First-principles data

tungsten in Pm-3n, migration of the B interstitial, rate-limiting transition state for 3D diffusion, B adjacent to 5 W | r2SCAN meta-GGA | minimum B-W distance: 1.97 Å | distance from B to the nearest ideal W lattice site: 1.44 Å | B jump distance: 1.57 Å